Crystal & Space group & Case & Theory & Remark & Substitutional energy [eV] \\
\hline
Al3Pd2Co & P4/mmm & iron on the cobalt site (Fe_Co), 1 in 4 & r2SCAN & doubtful & 0.55 \\
In6NPAs4 & Pm & silicon on the arsenic site (Si_As) (site 2 of 4), 1 in 8 & optB88-vdW & doubtful: it includes the strain energy of another functional's geometry & 1.44 \\
ZrHf3O & Pm-3m & nitrogen on the oxygen site (N_O), 1 in 8 & r²SCAN+D3(BJ)-ATM & - & 1.52 \\
Ti5Ge3 & P63/mcm & manganese on the germanium site (Mn_Ge), 1 in 12 & PBEsol & - & 2.25 \\
BeSb2 & C2/c & Te substituting for Sb (site 2 of 5), 1 in 32 & rev-vdW-DF2 & doubtful: it includes the strain energy of another functional's geometry & 0.13 \\
AuCo2Si4 & R-3m & lithium on the gold site (Li_Au), 1 in 4 & PBEsol & - & 0.33 \\
platinum(II) sulfide & P42/mmc & bismuth on the platinum site (Bi_Pt), 1 in 16 & LDA & doubtful: it includes the strain energy of another functional's geometry & 1.31 \\
Mg3BN3 & P4/mmm & Ag substituting for Mg (4-fold site), 1 in 24 & optB86b-vdW & doubtful: it includes the strain energy of another functional's geometry & 3.49 \\
Sn2Ge5Se2Te5 & Cm & iodine on the selenium site (I_Se) (next to 6 Ge), 1 in 6 & HSE06 & doubtful: it includes the strain energy of another functional's geometry & 1.03 \\
In2TaTi3 & P4/mmm & hafnium on the tantalum site (Hf_Ta), 1 in 4 & r2SCAN & - & 0.45 \\
AgPt4Te8 & I-4m2 & selenium on the tellurium site (Se_Te) (4-fold site), 1 in 16 & MACE-MPA-0 (machine-learned potential) & - & 0.08 \\
Zn5Be5S8Te2 & Cm & copper on the zinc site (Cu_Zn) (site 3 of 5), 1 in 10 & PET-OMat-S (machine-learned potential) & - & 0.82 \\
In5Ni2Zr & C2/m & cobalt on the nickel site (Co_Ni), 1 in 8 & PET-OMat-S (machine-learned potential) & - & 0.52 \\
wurtzite-derived magnesium germanium nitride & - & silicon on the nitrogen site (Si_N) (site 2 of 2), 1 in 16 & PBEsol & - & 4.89 \\
dihafnium sulfide & P63/mmc & molybdenum on the hafnium site (Mo_Hf), 1 in 16 & r2SCAN & - & 2.11 \\
chalcopyrite cadmium tin phosphide & - & rhenium on the cadmium site (Re_Cd), 1 in 10 & PBEsol & doubtful & 1.71 \\
RhIr6V & P4/mmm & manganese on the iridium site (Mn_Ir) (next to 8 Ir and 4 Rh), 1 in 24 & r2SCAN & - & -0.68 \\
1T-titanium disulfide & - & lanthanum on the titanium site (La_Ti), 1 in 9 & rev-vdW-DF2 & - & 0.95 \\
Al4Cu2Ni3Pt & P3m1 & cadmium on the aluminum site (Cd_Al) (next to 3 Al, 2 Ni and 3 Pt), 1 in 16 & PBEsol & - & 1.50 \\
Al8C3N4 & R-3m & fluorine on the nitrogen site (F_N) (site 2 of 2), 1 in 12 & PET-MAD-S 1.6 (machine-learned potential) & - & 0.60 \\
rock-salt InP & Fm-3m & Zr substituting for In, 1 in 16 & SCAN+rVV10 & doubtful: it includes the strain energy of another functional's geometry & -2.39 \\
AlCoRuTa & F-43m & gallium on the aluminum site (Ga_Al), 1 in 8 & r²SCAN+rVV10 & - & 0.57 \\
Al3In3PAs5 & Pm & sulfur on the arsenic site (S_As) (site 3 of 5), 1 in 10 & r²SCAN+rVV10 & - & 0.04 \\
D019 Ir3Mo & - & chromium on the molybdenum site (Cr_Mo), 1 in 6 & PET-OMat-S (machine-learned potential) & - & 0.55 \\